Calculated properties

| Compound | Method | Remark | Energy barrier measured from the isolated adsorbed reactants [eV] |
|---|---|---|---|
| elementary step CH3C(O)2CHC(CH3)O* + O* → CH3C(O)2CHC(CH2)O* + OH* on Mo(110) | optB88-vdW//rev-vdW-DF2 | the same calculation in rev-vdW-DF2 missed its lab check; the barrier may be too low, as DFT didn't follow the whole path | 1.27 |